Calculations on EtOH adsorbed on β-Si3N4(0001) with 6.0 Cl and 6.0 NH per nm² (coverage 0.67 per nm², reacted: split into C2H5O (on Si) and HCl (with Cl from the surface, unbound), 1 O-H bond opened) with rev-vdW-DF2//r²SCAN+rVV10 (remark: not checked against measurements; other products may be lower) yield a reactive adsorption energy from the gas (negative if exothermic) of -0.56 eV.